Simulation summary

Within r²SCAN, Ca₂LaSbO₆ (No. 148) is found to have an average electron effective mass of 0.58 mₑ.
Within r2SCAN+rVV10, KBa₂USe₅ (No. 71) is found to have an average electron effective mass of 5.80 mₑ.
Within r2SCAN+U+rVV10, Tl₃Cd₂MnCl₉ (No. 164) is found to have an average electron effective mass of 0.33 mₑ.
Within r2SCAN+rVV10, IOCl (P21/c) is found to have an average electron effective mass of 1.00 mₑ.
Within r²SCAN, Zn₅Se₄S (No. 156) is found to have an average electron effective mass of 0.16 mₑ.
Within r²SCAN, AcAg2BSe4 (I222) is found to have an average electron effective mass of 0.49 mₑ.
Within r2SCAN+rVV10, Y₂SnTe₄ (No. 12) is found to have an average electron effective mass of 0.34 mₑ.
Within r²SCAN, AgSb₂F₁₁ (No. 140) is found to have an average electron effective mass of 0.60 mₑ.
SrP₈N₁₄ (No. 63) was studied in r²SCAN, where its average electron effective mass equals 0.90 mₑ.
Within r2SCAN+rVV10, Cs5H3At2 (C2/m) is found to have an average electron effective mass of 0.72 mₑ.
Cs2MgZn2Se4 (C2/m) was studied in r2SCAN+rVV10, where its average electron effective mass equals 0.24 mₑ.
Ba₄MnGa₂S₆F₄ (No. 64) was studied in r²SCAN, where its average electron effective mass equals 5.30 mₑ.
RuP₃ (No. 2) was studied in r²SCAN, where its average electron effective mass equals 0.78 mₑ.
Tl₃PaSn₂S₆ (No. 12) was studied in r2SCAN+rVV10, where its average electron effective mass equals 16.00 mₑ.
MgHgTe₂ (No. 160) was studied in r2SCAN+rVV10, where its average electron effective mass equals 0.07 mₑ.
Cr₃SeI₆Br (No. 156) was studied in r2SCAN+U+rVV10, where its average electron effective mass equals 0.85 mₑ.